According to r²SCAN+rVV10, C$_{9}$H$_{21}$O$_{4}$P in P6$_{3}$, #173 has a minimum H–O interatomic distance of 0.98 Å, a minimum C–H interatomic distance of 1.09 Å and a minimum P–O interatomic distance of 1.53 Å. At the r²SCAN+rVV10 level, orthorhombic NpBiLiS4 in Imma shows a minimum Li–S interatomic distance of 2.54 Å, a minimum Np–S interatomic distance of 2.67 Å and a minimum Bi–S interatomic distance of 2.81 Å. At the DFT (r2SCAN) level, Nb$_{2}$CuGa in P4/mmm, #123 shows a minimum Nb–Cu interatomic distance of 2.79 Å and a minimum Nb–Ga interatomic distance of 2.79 Å. According to DFT (r2SCAN), LaAl$_{3}$ (lanthanum trialuminide) in P6$_{3}$/mmc, #194 has a d$_{NN}$(Al–Al) of 2.73 Å and a minimum La–Al interatomic distance of 3.28 Å. According to DFT (r2SCAN), Mn$_{3}$Ni$_{4}$Ge$_{4}$ in Immm, #71 has a minimum Ni–Ge interatomic distance of 2.29 Å and a minimum Mn–Ge interatomic distance of 2.67 Å. According to r²SCAN+U, CrRhO$_{4}$ in P2$_{1}$/c, #14 has a minimum Cr–O interatomic distance of 1.90 Å and a minimum Rh–O interatomic distance of 1.94 Å. According to DFT (r2SCAN), ZrV6Sn6 in P6/mmm has a d$_{NN}$(V–V) of 2.73 Å, a minimum V–Sn interatomic distance of 2.76 Å and a minimum Zr–Sn interatomic distance of 3.02 Å. According to DFT (r2SCAN), Hf$_{7}$Sb$_{2}$As$_{2}$ in Imm2, #44 has a minimum Hf–As interatomic distance of 2.68 Å and a minimum Hf–Sb interatomic distance of 2.83 Å. According to DFT (r2SCAN), NaLi$_{3}$U$_{2}$Se$_{6}$ in C2/m, #12 has a minimum U–Se interatomic distance of 2.69 Å, a minimum Li–Se interatomic distance of 2.72 Å and a minimum Na–Se interatomic distance of 2.95 Å. At the r²SCAN+U level, Li$_{8}$MnO$_{6}$ in R-3, #148 shows a minimum Li–O interatomic distance of 1.86 Å and a minimum Mn–O interatomic distance of 1.95 Å. At the DFT (r2SCAN) level, La$_{2}$Sn$_{5}$Ge in I4mm, #107 shows a minimum Sn–Ge interatomic distance of 3.03 Å, a d$_{NN}$(Sn–Sn) of 3.21 Å and a minimum La–Sn interatomic distance of 3.33 Å. At the DFT (r2SCAN) level, Mg$_{3}$Cu$_{4}$Ge$_{2}$ in P-62m, #189 shows a minimum Cu–Ge interatomic distance of 2.48 Å, a d$_{NN}$(Cu–Cu) of 2.50 Å and a minimum Mg–Cu interatomic distance of 2.63 Å. According to DFT (r2SCAN), Sr2RhPdIn4 in Amm2 has a minimum Rh–In interatomic distance of 2.76 Å, a minimum Pd–In interatomic distance of 2.79 Å, a minimum Sr–Rh interatomic distance of 3.00 Å and a minimum Sr–Pd interatomic distance of 3.03 Å. At the r²SCAN+U level, Na3PuBr6 in R3 shows a minimum Pu–Br interatomic distance of 2.88 Å and a minimum Na–Br interatomic distance of 2.93 Å. According to DFT (r2SCAN), Mg$_{3}$Si$_{6}$P$_{8}$ in P4$_{3}$32, #212 has a minimum Si–P interatomic distance of 2.23 Å and a minimum Mg–P interatomic distance of 2.51 Å. According to r²SCAN+rVV10, C6H4Cl5NSTe2 in P-1 has a minimum C–H interatomic distance of 1.08 Å, a minimum C–N interatomic distance of 1.33 Å, a d$_{NN}$(C–C) of 1.36 Å, a minimum C–S interatomic distance of 1.70 Å, a minimum N–Te interatomic distance of 1.96 Å and a minimum Te–Cl interatomic distance of 2.38 Å.